{"formula": "RbCaH6N3", "sg": "C2/c", "case": "neutral N vacancy (4-fold site), 44-atom cell", "xc": "r2SCAN meta-GGA", "remark": "doubtful: the moment doesn't fit the electron count, so bands are partly filled on this k-mesh", "M_tot per cell [μ_B]": 0.614, "largest local magnetic moment (spin contribution) [μ_B]": 0.008}
{"formula": "ScVP2O8", "sg": "C2/m", "case": "neutral vanadium self-interstitial, 36-atom cell", "xc": "r2SCAN meta-GGA", "M_tot per cell [μ_B]": 11, "largest local magnetic moment (spin contribution) [μ_B]": 2.310}
{"formula": "Ti3Si4C7", "sg": "R3m", "case": "Al_Si (site 4 of 4), 25% Al", "xc": "mBEEF", "remark": "doubtful", "M_tot per cell [μ_B]": 0.491, "largest local magnetic moment (spin contribution) [μ_B]": 0.211}
{"formula": "Na4BrI3", "sg": "Pm-3m", "case": "Te substituting for I, 1 in 12", "xc": "r2SCAN meta-GGA", "M_tot per cell [μ_B]": 0.998, "largest local magnetic moment (spin contribution) [μ_B]": 0.430}
{"formula": "CrRh7", "sg": "Fm-3m", "case": "neutral V_Cr, 32-atom cell", "xc": "r2SCAN meta-GGA", "remark": "doubtful", "M_tot per cell [μ_B]": 5.285}
{"formula": "M-yttrium niobate", "case": "Sr_Nb, 1 in 4", "xc": "BEEF-vdW", "M_tot per cell [μ_B]": 3, "largest local magnetic moment (spin contribution) [μ_B]": 0.481}
{"formula": "delafossite copper gallium oxide", "case": "P_Cu, 14.3% P", "xc": "DFT (PBEsol)", "remark": "doubtful: the moment doesn't fit the electron count, so bands are partly filled on this k-mesh", "M_tot per cell [μ_B]": 0.545, "largest local magnetic moment (spin contribution) [μ_B]": 0.084}
{"formula": "VMoNbS6", "case": "neutral S vacancy (next to 1 Nb and 2 V) in a sheet, 27-atom cell", "xc": "r2SCAN meta-GGA", "remark": "doubtful: the moment doesn't fit the electron count, so bands are partly filled on this k-mesh", "M_tot per cell [μ_B]": 3.534, "largest local magnetic moment (spin contribution) [μ_B]": 0.814}
{"formula": "Li3NpO4", "sg": "Fmmm", "case": "Mg substituting for Li (site 1 of 3), 1 in 12", "xc": "DFT (PBEsol)", "M_tot per cell [μ_B]": 9, "largest local magnetic moment (spin contribution) [μ_B]": 1.915}
{"formula": "Mn3Fe3Ge2", "sg": "P-6m2", "case": "As_Ge (site 1 of 2), 1 in 6", "xc": "SOGGA11", "remark": "doubtful", "M_tot per cell [μ_B]": 35.17}
{"formula": "corundum-type indium sulfide", "case": "Bi_S, 1 in 18", "xc": "r²SCAN+D3(BJ)", "remark": "doubtful: the moment doesn't fit the electron count, so bands are partly filled on this k-mesh", "M_tot per cell [μ_B]": 0.750, "largest local magnetic moment (spin contribution) [μ_B]": 0.210}
{"formula": "ordered Cs1.5Rb0.5CdPb", "sg": "Pm", "case": "Al_Pb (8-fold site), 1 in 8", "xc": "TM", "M_tot per cell [μ_B]": 1, "largest local magnetic moment (spin contribution) [μ_B]": 0.064}
{"formula": "Sn2PtS3Se3", "sg": "P3m1", "case": "Sb_Sn (site 2 of 2), 1 in 8", "xc": "rVV10", "remark": "doubtful: the moment doesn't fit the electron count, so bands are partly filled on this k-mesh", "M_tot per cell [μ_B]": 0.510, "largest local magnetic moment (spin contribution) [μ_B]": 0.042}
{"formula": "phi-Mn3Al10", "xc": "HSE06 hybrid DFT", "M_tot per cell [μ_B]": 13.34, "largest local magnetic moment (spin contribution) [μ_B]": 2.798}
{"formula": "In2AlP2As", "sg": "P3m1", "case": "Cd_In (site 1 of 4), 1 in 16", "xc": "DFT (PBEsol)", "remark": "doubtful: the moment doesn't fit the electron count, so bands are partly filled on this k-mesh", "M_tot per cell [μ_B]": 0.525, "largest local magnetic moment (spin contribution) [μ_B]": 0.052}
{"formula": "ordered Ga0.75Al0.25P0.75Sb0.25", "sg": "P3m1", "case": "Zn_Al (next to 3 P and 1 Sb), 1 in 6", "xc": "HSE06 hybrid DFT", "remark": "doubtful", "M_tot per cell [μ_B]": 0.000, "largest local magnetic moment (spin contribution) [μ_B]": 0.006}